Crystal & Space group & Case & Theory & Remark & Result \\
\hline
gas-phase dissociative ionization e⁻ + GaMe3(CO) → GaMe3⁺ + CO + 2 e⁻ & - & - & PBE0-D3(BJ)//ωB97X-D3(BJ) & not checked against measurements & thermodynamic threshold energy at 0 K 8.63 eV \\
one In atom on substrate-free monolayer 1H-WSe$_2$ with an isolated O_Se point defect in the top Se sublayer & - & adsorbed from above, 81-atom sheet supercell & r2SCAN+rVV10 & the spin state depends on the k-mesh & HOMO level, with the atom-side vacuum level as zero -3.55 eV; absolute LUMO level on the vacuum scale, atom side -3.48 eV \\
Se(OH)(g) + e⁻ → Se(g) + OH⁻(g) & - & - & ωB97M-V//ωB97X-D3(BJ) & not checked against measurements & thermodynamic threshold energy at 0 K 1.11 eV \\
CH$_2$C(ads) → CHC(ads) + H(ads) on RhAl(110) with mixed Al/Rh termination & - & - & harmonic transition-state theory on rev-vdW-DF2 & this method missed its lab check on barriers & log10 k$_{fwd}$ (s⁻¹) at 200 °C 4.4; log10 k$_{fwd}$ (s⁻¹) at 300 °C 6.0; log10 k$_{fwd}$ (s⁻¹) at 400 °C 7.1; base-10 logarithm of the per-site reverse rate constant in s⁻¹ at 300 °C and unit coverages 4.0 \\
dried amorphous SiO2, with strained, exposed Si and 1.4 free OH per nm² & - & reaction AsH3 → AsH2* + H* (opening one of the surface's Si-O bonds), 1.45 nm² cell, gas at 10 Pa & transition-state theory on optB88-vdW//r2SCAN+rVV10 & r2SCAN+rVV10 missed its lab check on sticking probabilities; one patch of a glass that a learned potential made; the slab has a lower form; with estimated vibrations & log10(k/s⁻¹) from the adsorbed state at 250 °C 1.4 \\
bare ruthenium(0001) & - & bis(ethylcyclopentadienyl)ruthenium adsorbed on a full inhibitor layer of trimethoxy(propyl)silane (bound by Si(nPr)(OMe)3 → SiC6H15O3* + ½ H2; 1.9 per nm²), less one molecule per cell,, simulation cell cross-section 1.57 nm² & rev-vdW-DF2//r2SCAN+rVV10 & not checked against measurements & molecular adsorption energy, E(surface + molecule) − E(surface) − E(molecule) -0.83 eV \\
Rh(111) with an adatom & - & added Rh atom (originally bonded to 3 Rh) carrying 2 Cl, 1.55 nm² cell & r2SCAN+rVV10 & its electronic state is in doubt; r2SCAN+rVV10's magnetism here may be an artefact & Bader charge on Rh 0.29 e; overall QTAIM (Bader) charge of the ligands -0.89 e; outward movement of the Rh atom 0.15 Å; shortest bond length between the Rh atom and the surface 2.47 Å; number of remaining Rh–surface bonds 3 \\
bare Pt(111) & - & one impact of a neutral 4 eV Xe atom, incident at 45° from the normal, on a line that passes 1.34 Å from Pt at the top and 1.03 Å from Pt at the top, slab at 0 K, depths below the host's highest atom, negative above it & r2SCAN molecular dynamics & one trajectory, not a mean & projectile–nearest-atom separation at 166.1 fs 2.39 Å; projectile–nearest-atom separation at 172.1 fs 2.39 Å; projectile–nearest-atom separation at 250.1 fs 3.07 Å; projectile–nearest-atom separation at 286.1 fs 3.28 Å; projectile–nearest-atom separation at 322.1 fs 3.59 Å; projectile–nearest-atom separation at 394.1 fs 4.38 Å \\
Gd-doped zinc-blende Al$_{0.83}$Sc$_{0.17}$N (12.5% of cations replaced) & - & zero stress, one Al$_{34}$Sc$_8$Gd$_6$N$_{48}$ special quasirandom structure (SQS) & r2SCAN & the same calculation in HSE06 missed its lab check; 4f levels left out & theoretical bandgap (counting any defect levels) 3.2 eV \\
wurtzite GaN & P6$_3$mc & manganese dopant on a gallium site, neutral defect with 4 unpaired electrons, directionally averaged & HSE06 (partly with r2SCAN force constants) + T-matrix and Boltzmann transport & the same calculation in r2SCAN missed its lab check; leaves out scattering by the defect's spin or reorientation; from a small supercell, whose images affect the defect strongly & critical defect concentration for a 10% drop in κ$_L$ at room temperature 4.4e+18 cm^-3; critical defect concentration for a 50% drop in κ$_L$ at room temperature 6.1e+19 cm^-3 \\
gaseous RhBr2⁻ & - & triplet, anion of: rhodium dibromide & r2SCAN-D4//ωB97X-D3(BJ) & the singlet is spin-contaminated, so the true gap is probably about twice this & singlet–triplet electronic energy gap (E$_S$ − E$_T$) 0.52 eV \\
La$_2$B$_3$Br & P$\bar{6}$m2 & r2SCAN-relaxed structure & HSE06 + Boltzmann transport with a constant mean free path & the same calculation in r2SCAN missed its lab check; the mean Hall coefficient's sign depends on the scattering that is assumed & weak-field ordinary Hall coefficient at 295 K with the magnetic field along the a axis -8.00 ×10⁻¹⁰ m³/C; initial slope dρ_H/dB of the ordinary Hall resistivity at 295 K for B ∥ c (negative if electron-like) 6.77 ×10⁻¹⁰ m³/C; direction-averaged ordinary low-field Hall coefficient R$_H$ at 295 K (negative for electrons) -3.08 ×10⁻¹⁰ m³/C \\